First-principles data

Calculations on interstitial Ar (Ar_i) in palladium (space group Fm-3m, no. 225) (most stable, Ar replaces an Pd atom and kicks it out, 13 Pd around Ar, host Pd displaced off lattice sites, Ar chemical potential from the Ar gas phase) with r2SCAN (remark: not checked against measurements; run without spin, though r2SCAN would give the crystal moments; the small cell strains the interstitial, raising its energy) yield a solution energy without ZPE correction of 8.36 eV and a ZPE-corrected solution energy of 8.39 eV.
Calculations on the W(CH3)6/CH3OH process for W, W(CH3)6(g) + 3 CH3OH(g) → W(s) + 3 HCHO(g) + 6 CH4(g) with ωB97M-V with measured sublimation enthalpies (remark: this method missed its lab check) yield a ΔHr at 298 K of -4.59 eV.